Q: What does r2SCAN meta-GGA give for MgHgZn2TeSe3 [Cm, no. 8] (Cm-ordered, unlike-pair fraction 50%)?
A: The ΔE relative to the Cm ordered structure (67% unlike pairs) is -6.302 meV per atom.